{"formula": "zinc(II) oxide", "case": "O-site C, charge +4, C relaxed off the site, like an interstitial beside a vacancy", "xc": "DFT-HSE06", "remark": "from a small supercell, whose images affect the defect strongly; rough, as an atom is too loosely held to be harmonic; the force constants are rough", "on-site IFC of C (softest axis) [eV/Å²]": 1.7, "C self-force constant in the principal direction of intermediate stiffness [eV/Å²]": 3.2, "largest eigenvalue of the on-site force-constant matrix of C [eV/Å²]": 115}
{"formula": "zinc telluride", "case": "Te-site C, charge -2", "xc": "DFT-HSE06", "C self-force constant (same in all directions) [eV/Å²]": 14.9}